Computed values

r2SCAN run on amorphous InGaZnO4, O atom (bonded to 1 In, 1 Ga and 2 Zn; 2.99 Å from the defect) at an O vacancy holding two H (charge +2; as one H on metal and a hydroxyl; the missing O was bonded to 3 In and 1 Zn; nearest metals Zn at 1.7 Å, In at 2.2 Å, In at 2.3 Å, In at 2.5 Å and Zn at 3.0 Å) (remark: such values missed their lab check; a learned potential made the glass) finished: ¹⁷O quadrupole coupling constant (C_Q) = 3.94 MHz, EFG asymmetry parameter η = 0.31